Calculated properties

1. Ag(110) (Fm-3m) on top of CuFeO2(01-12) (R-3m): r2SCAN+rVV10 (remark: this method failed a lab check: work of separation) work of interfacial separation 1.14 J m⁻²
2. F-43m InP(110) on I4/m Ba2CaWO6(112): r2SCAN+rVV10 work of interfacial separation 0.876 J m⁻², shortest interfacial contact distance 2.12 Å, potential step due to the interface dipole 1.28 eV
3. Ag(111) (Fm-3m) on top of TiO2(100) (P4_2/mnm): r2SCAN+rVV10 shortest interfacial contact distance 2.42 Å, potential step due to the interface dipole -0.813 eV
4. MoS2(0001) (P6_3/mmc) on top of LiI(100) (Fm-3m), fit 2: r2SCAN+rVV10 work of interfacial separation 0.231 J m⁻², shortest interfacial contact distance 3.63 Å, potential step due to the interface dipole 0.193 eV